Computed values

[DFT (PBEsol)] WMo (space group C2/m), V substituting for W (next to 4 Mo and 4 W), 1 in 12: substitution energy E_sub = -0.45 eV
[r2SCAN meta-GGA] ordered Ga0.5In1.5O3 (space group R3), In-site Zr (ZrIn) (site 2 of 3), 1 out of 12: substitution energy E_sub = -4.02 eV
[LAK] Al3 As3 Bi1 Ga1 (space group R3m), Ga-site Sn (SnGa), 1 out of 4 (remark: doubtful: it includes the strain energy of another functional's geometry): substitution energy E_sub = 1.60 eV
[DFT (PBE)] ordered Si0.75Ge0.25 (space group Imm2), Ge-site C (CGe), 1 out of 8: substitution energy E_sub = 1.76 eV
[r2SCAN meta-GGA] intermetallic Li2RhPtGa4 (space group R-3m), Ga-site In (InGa) (14-fold site), +2% (0001) biaxial strain ({111} of the parent cubic lattice), 1 out of 16 replaced: substitution energy E_sub = 0.15 eV
[DFT (PBE)] Sm-type Li, substitutional Y (YLi) (site 1 of 2), 1 out of 48: substitution energy E_sub = 0.93 eV
[DFT (PBEsol)] YNi5 (space group P6/mmm), Sr substituting for Y, 1 in 6: substitution energy E_sub = 2.02 eV
[PET-OMat-S (machine-learned potential)] tantalum phosphide (TaP) (space group P-6m2), Ta-site Mo (MoTa), -1.2% biaxial strain in the (0001) plane, 1/18 doping: substitution energy E_sub = 0.68 eV
[MACE-MPA-0+D3(BJ) (machine-learned potential)] ordered GaSe0.25S0.75 (space group P3m1), Se-site Cl (ClSe), 1 out of 4: substitution energy E_sub = -0.32 eV
[DFT (PBEsol)] Lu1 Nb1 O8 Si2 (space group I-4m2), Si-site Ga (GaSi) (site 1 of 2), 1 out of 6: substitution energy E_sub = 5.88 eV
[DFT-LDA] Al1 C1 Ga1 O1 (space group P3m1), Al-site Si (SiAl), 1 out of 9 (remark: doubtful: it includes the strain energy of another functional's geometry): substitution energy E_sub = 1.74 eV
[PBE+D3(BJ)] GeSiO4 (space group Cmmm), F substituting for O (next to 2 Ge and 1 Si), 1 in 16 (remark: doubtful: it includes the strain energy of another functional's geometry): substitution energy E_sub = 2.21 eV
[PET-OMat-S (machine-learned potential)] Cl1 Na3 O1 (space group Pm-3m), Cl-site Br (BrCl), 1 out of 8: substitution energy E_sub = 0.42 eV
[MACE-MPA-0 (machine-learned potential)] 2H delafossite AgAlO2, Al-site Cd (CdAl), 1 out of 8: substitution energy E_sub = 6.90 eV
[PET-OMAD-S+D3(BJ) (machine-learned potential)] Ga3 In3 Se2 Te4 (space group Cm), Te-site As (AsTe) (site 2 of 4), 1 out of 12: substitution energy E_sub = 0.47 eV
[SevenNet-0+D3(BJ) (machine-learned potential)] sodium aluminum oxide (Na7Al3O8) (space group P-1), Al-site Ga (GaAl) (site 2 of 3), 1 out of 6: substitution energy E_sub = 2.84 eV
[MACE-MPA-0 (machine-learned potential)] Si5GeN8 (space group Pm), In substituting for Si (site 1 of 5), 1 in 10: substitution energy E_sub = 5.55 eV
[r2SCAN meta-GGA] platinum nickel silicide (PtNiSi2) (space group Pmn21), Ni-site Zn (ZnNi), 1 out of 8 (remark: doubtful: it includes the strain energy of another functional's geometry): substitution energy E_sub = 1.96 eV
[PET-OMat-S (machine-learned potential)] SnGe (space group F-43m), Al substituting for Sn, 1 in 16: substitution energy E_sub = -0.01 eV
[MACE-MPA-0 (machine-learned potential)] C1 N1 Nb2 (space group P-6m2), C-site Cl (ClC), 1 out of 12: substitution energy E_sub = 0.73 eV
[LAK] ordered Zr0.25Ti0.75N (space group Pm-3m), Zr-site Mo (MoZr), 1 out of 4 (remark: doubtful: it includes the strain energy of another functional's geometry): substitution energy E_sub = 2.70 eV
[r2SCAN meta-GGA] ordered Sn0.125Ge0.625Si0.25 (space group P3m1), Si-site As (AsSi) (site 2 of 2), 1 out of 8 (remark: doubtful: it includes the strain energy of another functional's geometry): substitution energy E_sub = 0.32 eV
[MACE-MPA-0 (machine-learned potential)] ordered Hf0.75Zr0.25C (space group R-3m), Hf-site Ta (TaHf) (site 2 of 2), 1 out of 12: substitution energy E_sub = 0.52 eV
[DFT-LDA] Mo3 S3 Se5 W1 (space group P3m1), S-site As (AsS) (site 3 of 3), 1 out of 9 (remark: doubtful: it includes the strain energy of another functional's geometry): substitution energy E_sub = 1.80 eV